{"formula": "Sc2In2YN5", "sg": "R3m, rhombohedral", "xc": "PET-OMat-S (machine-learned potential)", "volume [Å^3/atom]": 12.8}